Q: What does r2SCAN+U give for the Li3Ni4SbO8(10-1) surface in C2/m?
A: The surface energy is 1.67 J/m2.

Task: estimate the DFT-r2SCAN result for the Li2SrMg10(113) surface in Fmmm.
Answer: work function 3.33 eV

Q: What does DFT-r2SCAN give for NdNiRu in Imma?
A: The volume is 17.2 Å³/atom.

Task: estimate the r2SCAN+rVV10 result for Mg2HgCdSe4 in I-4.
Answer: density 5.15 g/cm³, energy above competing phases 25 meV/atom and cohesive energy 3.02 eV/atom

Q: What does RPBE give for the Zr3NiO(010) surface in Cmcm?
A: The adsorption energy of H by RPBE is -1.02 eV.

Task: estimate the HSE06, as a correction to r2SCAN+rVV10 result for the Ca3MoO6(11-20) surface in R-3 (remark: from the mean of two faces 0.7 eV apart; about 0.6 eV less on a face of like energy).
Answer: ionisation energy by HSE06 6.18 eV and electron affinity by HSE06 2.14 eV

Q: What does DFT-r2SCAN give for interstitial H in ScWSi in Pnma?
A: The binding energy of one added H atom is 0.74 eV, the volume that one added H atom takes up is 0.7 Å³ and the change of the cell's net moment with one H atom added is 0.00 μB.

Task: estimate the DFT-r2SCAN result for the Bi2GaO5(001) surface in C2/c.
Answer: surface energy 0.54 J/m2

Q: What does r2SCAN+rVV10 give for Sm2Ti2O7 in Fd-3m (remark: 4f moments left out)?
A: The magnetic moment is 0.00 μB/atom.

Task: estimate the DFT-r2SCAN result for NiTe7Se8O32 in P1.
Answer: bulk modulus 32 GPa

Q: What does the study of a defect (r2SCAN, against HSE06's band edges) give for interstitial Cl in Zn3BeS4 in R3m?
A: The defect's formation energy in mid-gap, under the growth that favours it is 2.48 eV and the interstitial's formation energy in mid-gap, from its element is 1.22 eV.

Q: What does DFT-r2SCAN give for La2MgCrO6 in P-1?
A: The density is 6.36 g/cm³, the energy above competing phases is -8 meV/atom and the cohesive energy is 6.20 eV/atom.

Q: What does r2SCAN+rVV10 give for CaAsS3 in C2/m?
A: The calculated band gap is 2.37 eV.

Task: estimate the DFT-r2SCAN result for Sr10O(PO4)6 in P3.
Answer: magnetic moment 0.00 μB/atom

Q: What does the study of a defect (r2SCAN, against HSE06's band edges) give for interstitial H in antifluorite Li2Se?
A: The defect's formation energy in mid-gap, under the growth that favours it is 2.41 eV.

Q: What does r2SCAN+rVV10 give for the BaAu2Bi2(110) surface in P21/m?
A: The work function is 3.54 eV.

Q: What does DFT-r2SCAN give for Zr8C3N4 in I4/mmm?
A: The bulk modulus is 225 GPa.

Q: What does DFT-r2SCAN give for the Nb7Rh6(11-20) surface in R-3m?
A: The work function is 4.21 eV.

Q: What does DFT-r2SCAN give for La2CuGe6 in Amm2?
A: The formation energy is -0.49 eV/atom.

Task: estimate the r2SCAN+rVV10 result for the NaTeF5(001) surface in Pnma.
Answer: surface energy 0.34 J/m2

Q: What does DFT-r2SCAN give for CaPdF4 in I4/mcm?
A: The density is 4.59 g/cm³, the energy above competing phases is 8 meV/atom and the cohesive energy is 4.44 eV/atom.
Experimentally, it has a density of 4.58 g/cm³ (KBrF4 type, X-ray).

Task: estimate the vdW-DF-cx result for Nb2PdTe6 in C2/m.
Answer: formation energy -0.41 eV/atom

Q: What does r2SCAN+rVV10 give for the CuScTe2(001) surface in C2/m?
A: The surface energy is 0.32 J/m2.

Task: estimate the the study of adsorption in HSE06+D4 (starting from r2SCAN+rVV10's structures) result for the Rb2HgSnTe4(100) surface in I-42m (slab: large).
Answer: adsorption energy of CO by HSE06+D4 -0.29 eV

Task: estimate the r2SCAN+rVV10 result for B2 IrAl in Pm-3m.
Answer: bulk modulus 258 GPa

Task: estimate the DFT-r2SCAN result for the B2 OsAl(310) surface.
Answer: work function 4.37 eV

Task: estimate the DFT-r2SCAN result for the Ti5O(310) surface in C2/c.
Answer: surface energy 2.27 J/m2

Task: estimate the DFT-r2SCAN result for MgZr6Pb in P-6m2.
Answer: magnetic moment 0.00 μB/atom

Q: What does DFT-r2SCAN give for SrNH in Pnma?
A: The density is 4.10 g/cm³, the energy above competing phases is -120 meV/atom and the cohesive energy is 3.79 eV/atom.

Q: What does the study of a defect (r2SCAN+rVV10, against HSE06's band edges) give for interstitial Au in HgCdSe2 in P-4m2?
A: The defect's formation energy in mid-gap, under the growth that favours it is 0.31 eV and the interstitial's formation energy in mid-gap, from its element is 0.31 eV.

Q: What does DFT-r2SCAN give for HgGa4As4S in Cm?
A: The magnetic moment is 0.00 μB/atom.

Task: estimate the DFT-r2SCAN result for Pd3Pb2As in Cmc21.
Answer: bulk modulus 98 GPa